1. 3R-molybdenum disulfide, Fe interstitial defect (Fe_i): HSE06 hybrid DFT (remark: a lower state may be missing; less sure for a partly filled d or f shell; this method missed its lab check) ε(+2/+1) − Ev 0.39 eV, Ec − ε(+2/+1) 0.94 eV
2. Cu atom dissolved interstitially in amorphous GeO2, charge 0, mean over cells: r2SCAN meta-GGA (remark: a learned potential made the glass) Bader charge of Cu at the migration saddle point 0.91 e, total magnetization at the diffusion saddle point 1 μB, distance from Cu to its nearest atom at the transition state of migration 1.83 angstrom, deformation energy of the glass at the diffusion transition state 5.24 eV
3. isolated neutral P–Sr atom pair, lowest electronic state found, head-on collision, by centre-of-mass energy: scalar-relativistic Hartree-Fock (remark: not checked against measurements) internuclear separation at closest approach for E = 1 eV 2.296 angstrom, internuclear separation at closest approach for E = 3 eV 2.057 angstrom, internuclear separation at closest approach for E = 10 eV 1.685 angstrom, internuclear separation at closest approach for E = 30 eV 1.362 angstrom, internuclear separation at closest approach for E = 100 eV 1.056 angstrom, internuclear separation at closest approach for E = 300 eV 0.771 angstrom
4. the Σ53 (6-41)[11-2] symmetric tilt grain boundary in diamond-cubic Si: HSE06 hybrid DFT (remark: not checked against measurements; may depend on the cell's size) interfacial energy of the grain boundary 0.546 J/m^2
5. clean ruthenium (0001) surface, bis(ethylcyclopentadienyl)ruthenium adsorbed on a full inhibitor layer of butanoic acid (bound by nPrCOOH → C4H7O2* + ½ H2; 6.3 per nm²), 1.57 nm² cell: r²SCAN+rVV10 (remark: not checked against measurements) E_ads of the molecule (negative = bound) -0.54 eV
6. reaction TaO2(OH)⁺(g) → TaO(OH)(g) + O⁺(g): ωB97M-V//ωB97X-D3(BJ) (remark: not checked against measurements; spin-contaminated) energy of dissociation at 0 K 10.39 eV
7. adsorbate-free Al(111), C atom (bonded to 3 H and N; one of 8 alike) of intact adsorbed Hf(NMe2)4, coverage 0.91 per nm²: r²SCAN ΔSCF on r²SCAN+rVV10 geometries (remark: not checked against measurements; the hole is probably overscreened in this small cell) vacuum-referenced C 1s binding-energy shift (work function of the adsorbate-free surface added) vs. C bonded to 3 H and N in gas-phase tetrakis(dimethylamino)hafnium -1.09 eV, final-state (screening) part of the C 1s shift (relative to C bonded to 3 H and N in gaseous Hf(NMe2)4, after adding the adsorbate-free surface's work function) -2.07 eV
8. Zn-Zr co-doped wurtzite AlN with 16.7% Zn and 16.7% Zr on the cation sites, stress-free, one quasi-random Al32Zn8Zr8N48 cell, uniform polarization reversal through the layered hexagonal structure: r²SCAN+rVV10 (remark: not checked against measurements) ΔEsw (switching barrier) 168.9 meV per formula unit, energy offset of the reversed-polarization state from the starting state, without dopant migration -8.1 meV per formula unit, spontaneous polarisation along c, taken as half the switched charge 119.0 μC/cm2